Simulation summary

With r2SCAN+rVV10, we obtain for the Zn cluster of 5 atoms on the hydroxylated α-Al$_{2}$O$_{3}$(0001) surface, with 15.3 bridging OH per nm² (lowest heaped or upright form) a closest Zn···Zn contact within the cluster of 2.49 Å, a shortest interatomic distance to O in the surface of 2.11 Å, a Q$_{Bader}$ of the cluster of 0.06 e, a cluster net spin magnetic moment from Hirshfeld analysis of 0.0 μB and an E$_{adh}$, frozen free-cluster reference (positive = bound) of 1.28 eV.
With r2SCAN+rVV10, we obtain for Zn2 cluster on Cu(111) (lowest flat-lying form) a closest Zn···Zn contact within the cluster of 2.60 Å, a shortest interatomic distance to Cu in the surface of 2.41 Å, a Q$_{Bader}$ of the cluster of 0.30 e, a cluster net spin magnetic moment from Hirshfeld analysis of 0.0 μB and an E$_{adh}$, frozen free-cluster reference (positive = bound) of 3.02 eV.
Calculations on Zn_3 on clean Ge(100)-p(2×2) with buckled dimers (lowest flat-lying form) with r2SCAN+rVV10 (remark: may include a change of the surface itself) yield a closest Zn···Zn contact within the cluster of 2.45 Å, a shortest interatomic distance to Ge in the surface of 2.40 Å, a Q$_{Bader}$ of the cluster of 0.70 e, a cluster net spin magnetic moment from Hirshfeld analysis of 0.0 μB and an E$_{adh}$, frozen free-cluster reference (positive = bound) of 4.04 eV.
With r2SCAN+rVV10, we obtain for a 4-atom Zn cluster on TiN(111) capped by 1 ML NH occupying the N sites of the following layer (lowest flat-lying form) (remark: an idealized termination) a closest Zn···Zn contact within the cluster of 2.60 Å, a shortest interatomic distance to H in the surface of 2.50 Å, a Q$_{Bader}$ of the cluster of 0.06 e, a cluster net spin magnetic moment from Hirshfeld analysis of 0.0 μB and an E$_{adh}$, frozen free-cluster reference (positive = bound) of 0.99 eV.
With r2SCAN+rVV10, we obtain for Zn3 cluster on Ta(110) (lowest flat-lying form) a closest Zn···Zn contact within the cluster of 2.66 Å, a shortest interatomic distance to Ta in the surface of 2.64 Å, a Q$_{Bader}$ of the cluster of -0.78 e, a cluster net spin magnetic moment from Hirshfeld analysis of 0.0 μB and an E$_{adh}$, frozen free-cluster reference (positive = bound) of 5.98 eV.
Calculations on Zn5 cluster on Ir(111) (lowest flat-lying form) with r2SCAN+rVV10 yield a closest Zn···Zn contact within the cluster of 2.63 Å, a shortest interatomic distance to Ir in the surface of 2.54 Å, a Q$_{Bader}$ of the cluster of 1.55 e, a cluster net spin magnetic moment from Hirshfeld analysis of 0.0 μB and an E$_{adh}$, frozen free-cluster reference (positive = bound) of 10.24 eV.
Calculations on a cluster of 3 Zn atoms on Ru(0001) precovered with 0.25 ML of O at hcp sites in a (2×2) pattern (lowest heaped or upright form) with r2SCAN+rVV10 (remark: the slab's magnetism may be an artefact) yield a closest Zn···Zn contact within the cluster of 2.39 Å, a shortest interatomic distance to Ru in the surface of 2.55 Å, a Q$_{Bader}$ of the cluster of 0.49 e, a cluster net spin magnetic moment from Hirshfeld analysis of 0.0 μB and an E$_{adh}$, frozen free-cluster reference (positive = bound) of 2.69 eV.